Formula  Symmetry  Case  Functional  Remark  Result
amorphous SiO$_{2}$ surface with an OH density of 4.1 nm⁻²  -  reaction O-H* + HfCp(OMe)3 → O-Hf(C5H5)(OMe)2* + MeOH (HfCp(OMe)3 = (cyclopentadienyl)trimethoxohafnium) at a full inhibitor layer of bis(dimethylamino)dimethylsilane (bound by SiMe2(NMe2)2 + H* → SiC4H12N* + C2H7N; 2.1 per nm²), less one molecule per cell,, A = 1.45 nm² per cell  rev-vdW-DF2//r2SCAN+rVV10  not checked against measurements; one patch of a glass that a learned potential made; the reference layer relaxed to a lower form; the slab has a lower form  transition-state energy relative to the separated reactants -0.41 eV; barrier height measured from the adsorbed state 0.38 eV; TS energy on the inhibited surface relative to that on the uninhibited surface, each at its best site 0.59 eV; energy change of reaction from isolated reactants to adsorbed products -0.67 eV; overall reaction energy, separated reactants to separated products -0.40 eV
In-Ga-Zn oxide (amorphous, 10:1:1 metal atomic ratio)  -  In atom (bonded to 5 O at 2.04 to 2.38 Å), quenched structure 4, no defects  HSE06 on r2SCAN geometries  such values missed their lab check, which had only other elements; a learned potential made the glass  quadrupole coupling constant C_Q of ¹¹⁵In -329 MHz
bare Ru(0001)  -  C atom (bonded to H, N and 2 C; C-N 1.48 Å, C-C 1.52 to 1.53 Å) of intact adsorbed SiH3(NiPr2), coverage 0.99 per nm²  PBEsol ΔSCF on r2SCAN+rVV10 geometries  its lab check passed, but had no case like this; at best metastable, as a reacted form is lower  C 1s XPS peak position on a Fermi-referenced binding-energy scale calibrated with one measured line 285.34 eV
Ir  No. 225  (111)[11-2] shear with a fixed superimposed hydrostatic pressure of 8 GPa, other stresses relaxed to their hydrostatic values, stress and strain in excess of the hydrostatic preload  r²SCAN  -  ρv² of the slowest elastic wave under 7% shear strain 158.0 GPa; ρv² of the slowest elastic wave under 10.5% shear strain 104.5 GPa